r2SCAN gives the 12 non-hydroxyl O atoms (those within 4 Å of the defect) at interstitial H (charge -1; as a hydroxyl; nearest metals In at 2.5 Å, In at 2.7 Å, Ga at 2.9 Å, In at 3.0 Å and Ga at 3.0 Å) in amorphous InGaZnO4 with a low mass density of 5.53 g cm⁻³ (remark: not checked against measurements; a learned potential made the glass; it may ionize in a larger cell; metals trap two of the electrons, and in HSE06 such forms are almost never as stable as charge +1; without the cell's charged background, about 0.2 eV higher per unit of positive charge) a mean initial-state chemical shift in O 1s binding energy with respect to the same sites in the defect-free host of -0.06 eV.